{"formula": "AlGaIn₄P₆", "sg": "Cm", "case": "[100] axis strained uniaxially by -3%", "xc": "DFT (PBE)", "remark": "doubtful: the cell isn't fully relaxed", "average volume per atom [Å^3/atom]": 24.3}
{"formula": "MgZn2O3", "sg": "P63mc", "case": "+1.6% uniaxial strain along [1-100]", "xc": "DFT (PBEsol)", "average volume per atom [Å^3/atom]": 11.9}